LDA gives the (110) facet of rutile magnesium fluoride (space group P4$_{2}$/mnm) (13.1 Å thick film) a surface formation energy of 0.94 J/m2.

PET-OMat-S (machine-learned potential) predicts that Ge$_\text{Ga}$ (next to 12 Fe and 2 Ga) in Ga$_{3}$Fe$_{13}$ (space group Amm2) (1 in every 6 substituted) has a ΔE$_{sub}$ of 0.00 eV.

r²SCAN predicts that Si$_\text{Ge}$ (site 1 of 5) in GaTi$_{4}$Ge$_{7}$ (space group C2) (1 in every 28 substituted) has a DOS within ~0.4 eV of E$_{F}$ of 0.271 states/eV per atom.

r²SCAN predicts that As$_\text{Mg}$ (site 1 of 2) in magnesium orthovanadate (space group Cmce) (1 in every 6 substituted) has a total spin magnetic moment of the cell of 1 Bohr magnetons and a highest spin magnetic moment among all atomic sites of 0.489 Bohr magnetons.

rMS-RPBEl predicts that the (100) facet of BiMgS$_{2}$Br (space group C2/m) (6.3 Å thick film) has a calculated minimum direct band gap of 1.528 eV.

HISS gives As$_\text{Te}$ (next to 3 Ti) in PtTiTe$_{4}$ (space group P$\bar{3}$m1) (1 in every 16 substituted) (remark: doubtful) a DOS within ~0.4 eV of E$_{F}$ of 0.133 states/eV per atom.

HSE06 predicts that the (010) facet of HgCd$_{2}$Se$_{2}$Te (space group Cm) (6.6 Å thick film) has a surface formation energy of 0.25 J/m2.

HSE06 gives W$_\text{Ti}$ in Ti$_{3}$Se$_{4}$ (space group P6$_{3}$/m) (1 in every 12 substituted) (remark: doubtful: the average over energy may be far from the value at the Fermi level itself, and can even change the other way) a DOS within ~0.4 eV of E$_{F}$ of 0.394 states/eV per atom.